Calculated properties

MnPdPtCo in P4mm, No. 99 by DFT (PBEsol) => magnetization M 1.4 μB/atom
ZnNi2O4 in Imma, No. 74, uniaxial strain ε = -0.75% along [100] by DFT (PBEsol) => magnetization M 0.0 μB/atom